Calculated properties

CH2C(NH2)NH2* → CH2C(NH)NH2* + H* on Ni/Si-terminated NiSi(111)
functional: r2SCAN+rVV10//rev-vdW-DF2
remark: the same calculation in rev-vdW-DF2 missed its lab check; the surface itself rearranges
activation barrier from the adsorbed reactant: 0.74 eV
energy of the transition state relative to the gas-phase reactant: -1.84 eV

SiH* ⟶ H* + Si* dissociation on the Si-terminated (111) facet of CoSi2
functional: RPBE//rev-vdW-DF2
activation barrier from the adsorbed reactant: 0.96 eV

CH3N(CH)NH2(ads) → CH3NCH(ads) + NH2(ads) on Co(0001)
functional: r2SCAN+rVV10//rev-vdW-DF2
remark: the same calculation in rev-vdW-DF2 missed its lab check
activation barrier from the adsorbed reactant: 0.62 eV

loss of one H atom from adsorbed SiHF2 to the Mo(110) surface, leaving SiF2* and H*
functional: r2SCAN+rVV10//rev-vdW-DF2
remark: the same calculation in rev-vdW-DF2 missed its lab check
activation barrier from the adsorbed reactant: 0.08 eV

the reaction CHCCCH2CHCO* → CHCH2CCCH* + CO* on Rh(211)
functional: r2SCAN+rVV10//rev-vdW-DF2
remark: the same calculation in rev-vdW-DF2 missed its lab check; the slab's lower magnetic state isn't used
activation barrier from the adsorbed reactant: 0.44 eV

the reaction SiHCl* → SiCl* + H* on Si-terminated NiSi2(111)
functional: optB88-vdW//rev-vdW-DF2
remark: the same calculation in rev-vdW-DF2 missed its lab check
activation barrier from the adsorbed reactant: 0.46 eV

the reaction Rh(C2H5)F3* → Rh(C2H5)F2* + F* on Al/Rh-terminated RhAl(110)
functional: RPBE//rev-vdW-DF2
activation barrier from the adsorbed reactant: 0.21 eV

elementary step SiH4* → SiH3* + H* on CoSi(100) (Co/Si termination, Cl precoverage 8.5 nm⁻²), cell cross-section 1.17 nm^2
functional: RPBE//rev-vdW-DF2
remark: the surface itself rearranges; the reactant is unbound in this method, so this means little
activation barrier from the adsorbed reactant: 1.65 eV

CH2N* → HCN* + H* on the Mo/N-terminated β-Mo2N(001) surface
functional: rev-vdW-DF2
remark: this method missed its lab check
activation barrier from the adsorbed reactant: 0.44 eV

reaction IrO(hfac)* → Ir(hfac)* + O* on Ir(211), hfac: hexafluoroacetylacetonate
functional: optB88-vdW//rev-vdW-DF2
remark: the same calculation in rev-vdW-DF2 missed its lab check
activation barrier from the adsorbed reactant: 0.73 eV

dissociation of adsorbed CH into C* and H* on Ru(10-15)
functional: RPBE//rev-vdW-DF2
activation barrier from the adsorbed reactant: 0.92 eV

elementary reaction Ru(CH3CH(CH2)CH3)Cl(CO)3* → RuCl(CO)3* + CH3CH(CH2)CH3* on the Al termination of RuAl(100)
functional: RPBE//rev-vdW-DF2
activation barrier from the adsorbed reactant: 0.56 eV

the reaction Al(CH3O)(CH3)2* → Al(CH3O)(CH3)* + CH3* on Al-terminated Al3Ta(110)
functional: rev-vdW-DF2
remark: this method missed its lab check; only an estimate, as no saddle converged; the top lies below the separated reactants or products
activation barrier from the adsorbed reactant: 0.10 eV
energy of the transition state relative to the gas-phase reactant: -1.89 eV

cyclo[CH2CH2CH2CH2CH2]* → cyclo[CH2CH2CH2CH2CH]* + H* on Al/Sc-terminated Al3Sc(111)
functional: RPBE//rev-vdW-DF2
remark: the reactant is unbound in this method, so this means little
activation barrier from the adsorbed reactant: 1.50 eV

reaction C2H4* → 2 CH2* on Si-terminated C54-TiSi2(111)
functional: r2SCAN+rVV10//rev-vdW-DF2
remark: the same calculation in rev-vdW-DF2 missed its lab check
activation barrier from the adsorbed reactant: 1.34 eV
energy of the transition state relative to the gas-phase reactant: 0.35 eV

CO2* → CO* + O* on N/Ti-terminated TiN(100)
functional: optB88-vdW//rev-vdW-DF2
remark: the same calculation in rev-vdW-DF2 missed its lab check
activation barrier from the adsorbed reactant: 0.47 eV
energy of the transition state relative to the gas-phase reactant: -0.44 eV

reaction Al(iPr-amd)(CH3)* → Al(CH3)* + iPr-amd* on Cu(111), iPr-amd: N,N'-diisopropylacetamidinate
functional: r2SCAN+rVV10//rev-vdW-DF2
remark: the same calculation in rev-vdW-DF2 missed its lab check; the saddle has no imaginary mode on a rigid slab
activation barrier from the adsorbed reactant: 1.17 eV

reaction SiCl2N(CH3)2* → SiClN(CH3)2* + Cl* on Si-terminated ZrSi2(021) (axes c < a < b)
functional: RPBE//rev-vdW-DF2
remark: the barrier may be too low, as DFT didn't follow the whole path
activation barrier from the adsorbed reactant: 0.67 eV

reaction CH2NH2* → CH2* + NH2* on Ru/Si-terminated CsCl-type RuSi(110)
functional: RPBE//rev-vdW-DF2
remark: the barrier may be too low, as DFT didn't follow the whole path
activation barrier from the adsorbed reactant: 1.19 eV

reaction BC* → B* + C* on Al/Ni-terminated NiAl(110)
functional: rev-vdW-DF2
remark: this method missed its lab check; the saddle has no imaginary mode on a rigid slab
activation barrier from the adsorbed reactant: 1.26 eV

the reaction IrF3* → IrF2* + F* on Si-terminated IrSi(011) (axes b < a < c)
functional: rev-vdW-DF2
remark: this method missed its lab check; further bonds break past the saddle
activation barrier from the adsorbed reactant: 0.13 eV

dissociation of SiCl2OC(CH3)(CHC(CH3)(O))* into acac* and SiCl2* on Si-terminated RhSi(011) (MnP structure, b < a < c setting), acac: acetylacetonate
functional: rev-vdW-DF2
remark: this method missed its lab check; the saddle has no imaginary mode on a rigid slab
activation barrier from the adsorbed reactant: 0.99 eV

loss of one H atom from adsorbed CH3N to the W(110) surface, leaving CH2N* and H*
functional: RPBE//rev-vdW-DF2
activation barrier from the adsorbed reactant: 0.62 eV

decomposition of adsorbed SiBr2Cl2 to adsorbed SiBrCl2 and adsorbed Br on the silicon-terminated (10-11) face of hexagonal MoSi2
functional: optB88-vdW//rev-vdW-DF2
remark: the same calculation in rev-vdW-DF2 missed its lab check; the surface itself rearranges
activation barrier from the adsorbed reactant: 0.62 eV
energy of the transition state relative to the gas-phase reactant: 0.00 eV

the reaction Ni(dmap)2* → Ni(dmap)* + dmap* on Ni(111), dmap: 1-dimethylamino-2-propoxide
functional: RPBE//rev-vdW-DF2
remark: DFT didn't follow the whole path; the reactant is unbound in this method, so this means little
activation barrier from the adsorbed reactant: 0.77 eV

the reaction C2H5* → CH3CH* + H* on Si-terminated TaSi2(10-12)
functional: rev-vdW-DF2
remark: this method missed its lab check
activation barrier from the adsorbed reactant: 0.75 eV

reaction Ta((CH3)3CN)(N(CH3)2)(NH)* → Ta((CH3)3CN)(HN(CH3)2)N* on N-terminated ε-TaN(10-11)
functional: RPBE//rev-vdW-DF2
activation barrier from the adsorbed reactant: 1.78 eV

reaction AlCpCl2* → AlCpCl* + Cl* on Al-terminated Al3Ti(110)
functional: optB88-vdW//rev-vdW-DF2
remark: the same calculation in rev-vdW-DF2 missed its lab check; the top lies below the separated reactants or products
activation barrier from the adsorbed reactant: 0.17 eV
energy of the transition state relative to the gas-phase reactant: -2.01 eV

CH3CH(a) → CH3(a) + CH(a) at the Si-terminated Mo3Si(110) surface
functional: rev-vdW-DF2
remark: this method missed its lab check
activation barrier from the adsorbed reactant: 1.32 eV

the reaction Al(CH3CH(CH2)CH3)Br* → AlBr* + CH3CH(CH2)CH3* on Al-terminated γ-TiAl(110)
functional: r2SCAN+rVV10//rev-vdW-DF2
remark: the same calculation in rev-vdW-DF2 missed its lab check; the slab's lower magnetic state isn't used
activation barrier from the adsorbed reactant: 0.42 eV

surface decomposition of AlCl3I* to AlCl2I* + Cl* on the Al termination of θ-CuAl2(001)
functional: RPBE//rev-vdW-DF2
activation barrier from the adsorbed reactant: 0.17 eV